Simulation summary

DFT (PBEsol) gives the (010) facet of NpPt intermetallic (space group No. 63) (t$_{film}$ = 10.3 Å) an average nearest-neighbor distance of 2.854 Å, an extent of the slab's atomic coordinates along the surface normal of 7.967 Å and a shortest nearest-neighbor distance of 2.808 Å.

optPBE-vdW gives the (10$\bar{1}$0) facet of ScZn$_2$ intermetallic (space group No. 194) (t$_{film}$ = 9.0 Å) a work function Φ of 3.61 eV.

r2SCAN+D3(BJ) predicts that neutral antisite arsenic on the aluminum sublattice (AsAl) (site 8 of 8) in Al$_8$PAs$_5$Sb$_2$ (space group No. 8) (pure-element reservoirs, 48-atom supercell) (remark: doubtful: it includes the strain energy of another functional's geometry) has a formation energy E$_f$ of 1.77 eV.

DFT (PBEsol) gives the (11$\bar{2}$0) facet of ruthenium oxide (RuO$_3$) (space group No. 182) (t$_{film}$ = 4.7 Å) a γ$_{surf}$ of 0.77 J m⁻².

r2SCAN+SOC predicts that cesium rubidium fluoride (CsRbF$_4$) (space group No. 65) has an average volume per atom of 19.9 Å^3/atom.

DFT (PBEsol) gives a neutral vacancy on the hydrogen sublattice (VH) in BaHSI (space group No. 186) (simulation box of 32 atoms) a calculated maximum bandgap in the neighbourhood of the Fermi energy of 2.970 eV and a calculated HOMO-LUMO gap of 0.500 eV.

HSEsol predicts that the (11-20) surface of MgCN2 (space group P63/mmc) (6.5 Å film) has an ionization potential (IP) of 6.32 eV.

PET-OMat-S (machine-learned potential) gives neutral antisite titanium on the ruthenium sublattice (TiRu) (next to 4 Al, 1 Nb and 3 Ti) in Ti$_2$NbRu$_6$Al$_3$ intermetallic (space group No. 12) (pure-element reservoirs, 24-atom supercell) a formation energy E$_f$ of 0.92 eV.

HSE06 hybrid DFT gives the (110) facet of Pb$_3$Sn$_3$SeTe$_5$ (space group No. 10) (t$_{film}$ = 7.7 Å) a calculated direct band gap of 1.114 eV.

HSE12 gives a neutral vacancy on the barium sublattice (VBa) (next to 3 Ag and 4 Cu) in Ba$_4$Ag$_3$Cu intermetallic (space group No. 25) (simulation box of 32 atoms) an average DOS within approximately ±0.4 eV of the Fermi level of 0.571 states/eV per atom.

HISS predicts that the (11$\bar{2}$0) facet of barium vanadium fluoride (BaVF$_6$) (space group No. 166) (t$_{film}$ = 7.4 Å) has an electron affinity of 4.92 eV.

DFT (PBEsol) gives a thin (10$\bar{1}$0)-oriented layer of Fe$_3$Al intermetallic (approximately 9 Å in thickness, {10-10}-oriented in the parent hexagonal frame, manganese in place of the outermost iron) a work function Φ of 4.70 eV.

DSH predicts that a neutral vacancy on the sulfur sublattice (VS) (site 2 of 2) in Al$_2$S$_2$ClBr (space group No. 8) (simulation box of 36 atoms) has a calculated maximum bandgap in the neighbourhood of the Fermi energy of 4.357 eV and a calculated HOMO-LUMO gap of 4.357 eV.

TASK gives the (10$\bar{1}$0) facet of Ga$_3$As$_2$Sb (space group No. 157) (t$_{film}$ = 6.2 Å) an ionization potential (IP) of 5.42 eV.

PET-OMat-S (machine-learned potential) gives Ta5Nb3Ru (space group Imm2) a compression modulus of 197 GPa.

MS-PBEl gives the (010) facet of TiCoAl intermetallic (space group No. 63) (t$_{film}$ = 10.4 Å) an average DOS within approximately ±0.2 eV of the Fermi level of 0.790 states/eV per atom.